DFT results

We ran HSE on the (100) surface of TiTa2NbC4 (space group I-4m2) (6.6 Å film) and found that its electronic DOS in a window of about ±0.2 eV centered on the Fermi energy is 0.241 states/eV per atom.

We ran RS-DDH on Al8PAs5Sb2 (space group Pm) and found that its calculated widest DOS gap near the Fermi level E_F is 1.549 eV and its calculated E_gap (HOMO-LUMO) is 1.549 eV.